Calculated properties

Ca2Pt4AlGe3 (P-4m2, tetragonal); r2SCAN; V/N: 18.5 Å^3/atom
Ca3Mg2Ag4 (C2/m, monoclinic); r2SCAN; plasma frequency: 4.95 eV; square root of the mean-square Fermi velocity: 6.76 ×10⁵ m/s; ρ·λ: 14.7 ×10⁻¹⁶ Ω m²; minimum unscreened plasma frequency: 3.81 eV; maximum plasma energy ħω_p: 5.69 eV; best-axis ρλ: 11.6 ×10⁻¹⁶ Ω m²
Ca2CoRhO6 (P-1); r²SCAN+U; G-modulus: 62.8 GPa; Young's modulus: 167 GPa; Poisson's ratio σ: 0.33; volumetric mass density: 5.00 g/cm^3; bulk modulus of elasticity: 166 GPa; universal anisotropy: 0.56
Y3Pd4Sn4 (Immm, orthorhombic); r2SCAN; imaginary part of the interband dielectric function at 0.5 eV: 46; imaginary part of the interband dielectric function at 0.75 eV: 25; imaginary part of the interband dielectric function at 1 eV: 20; imaginary part of the interband dielectric function at 1.25 eV: 20; imaginary part of the interband dielectric function at 1.5 eV: 15; imaginary part of the interband dielectric function at 2 eV: 17
Ag2HgF8 (P4/mcc, tetragonal); r2SCAN; E_hull: 0.0 meV atom⁻¹; atomization energy per atom: 2.52 eV per atom; volumetric mass density: 5.71 g/cm^3; SOC-corrected formation energy: -1.315 eV per atom
Zr4CoCuAs2 (Pm, monoclinic); r2SCAN; formation energy: -0.81 eV per atom
CoNi3Si4 (Pm, monoclinic); r2SCAN; Co 3d partial density of states at the Fermi level per eV per Co atom: 0.46; Ni 3d partial density of states at the Fermi level per eV per Ni atom: 0.24; Si 3p partial density of states at the Fermi level per eV per Si atom: 0.14
Fr3LaSb2O6 (P-3m1); r²SCAN shifted to the HSE06 gap; direct absorption onset at α = 1 μm⁻¹: 4.06 eV; calculated blueshift of the absorption onset from the bandgap: 0.08 eV; direct absorption onset at α = 10 μm⁻¹: 4.14 eV; 589 nm absorption coefficient due to k-conserving transitions: 0.00 per μm; ideal PCE at 0.5 μm absorber thickness (direct transitions only): 0.0 %
Rb2CdSnO4 (I-4, tetragonal); r2SCAN; shortest Sn–O bond length: 1.96 angstrom; shortest Cd–O bond length: 2.18 angstrom; shortest Rb–O bond length: 2.78 angstrom
Tl2U3NpO12 (R-3m); r²SCAN+U; ⟨q_Bader⟩(Tl): 0.83 e; ⟨q_Bader⟩(U): 3.06 e; ⟨q_Bader⟩(Np): 2.62 e; ⟨q_Bader⟩(O): -1.12 e
Ni2Mn3Nb(PO4)6 (P1); r²SCAN+U; shortest P–O bond length: 1.49 angstrom; shortest Mn–O bond length: 1.85 angstrom; shortest Nb–O bond length: 1.89 angstrom; shortest Ni–O bond length: 2.05 angstrom
Y2Cu3 (Cmcm, orthorhombic); r2SCAN; V/N: 19.6 Å^3/atom
K2SiSe3 (C2/m, monoclinic); r²SCAN+rVV10 shifted to the HSE06 gap; refractive index along the b axis at 589 nm: 2.05; index of refraction for 589 nm light polarized perpendicular to the bc-plane: 2.16; c-axis refractive index at 589 nm: 2.17
Hf3Ni7 (P-1, triclinic); r2SCAN; elastic constant C11: 275 GPa; elastic constant C12: 139 GPa; elastic constant C13: 156 GPa; elastic constant C22: 284 GPa; elastic constant C23: 148 GPa; elastic constant C33: 259 GPa
Ba3U4O12 (C2/m, monoclinic); r²SCAN+U shifted to the HSE06 gap; refractive index along the b axis at 589 nm: 2.09; n(589 nm) at 66° from the a axis: 2.23; principal index of refraction at λ = 589 nm with vibration direction 21° from c: 2.29
CrRuPt2 (P4/mmm, tetragonal); r2SCAN; hyperbolic bandwidth: 0.00 eV; average interband contribution to Im(ε) in the 800–2500 nm range: 53